First-principles data

Y3Se2 (space group R-3m) by r²SCAN+rVV10 → G 38 GPa, Young's modulus of elasticity 96 GPa
La4N3F (space group Cmmm) by DFT-r2SCAN → G 61 GPa, Young's modulus of elasticity 155 GPa
ZrZnAl2 (space group P4/mmm) by DFT-r2SCAN → G 86 GPa, Young's modulus of elasticity 205 GPa
TiTeSe (space group P3m1) by r²SCAN+D4 → G 20 GPa, Young's modulus of elasticity 48 GPa